Q: What does r2SCAN give for HfTaPtZn (P4mm, no. 99)?
A: The near-Fermi-level density of states (DOS, window half-width ≈ 0.2 eV) is 0.808 states/eV per atom and the ⟨v_F⟩ is 4.122 10⁵ m/s.